formula  system  functional  remark  ²⁹Si a_iso [MHz]  axial spin-dipolar term b of the ²⁹Si A-tensor (A∥ = a_iso + 2b) [MHz]
Si-I  Co_Si, charge -1, spin 1, about Cs symmetry, nucleus: Si with 1 Co at 2.33 Å and 3 Si at 2.34 to 2.37 Å, 2.33 Å from the atom with the most spin  r2SCAN on HSE06 geometries  rough, as it's sensitive to the k-mesh; the isotropic part lacks core polarization  32.9  3.95
4H-SiC  V_C–P_Si center, 4H polytype, charge 0, spin 1/2, on the quasi-cubic site of C and the quasi-cubic site of Si, about Cs symmetry, nucleus: Si with 3 C at 1.89 Å, with the most spin  DD-PBE0 on HSE06 geometries  the isotropic part lacks core polarization  -423  -47.7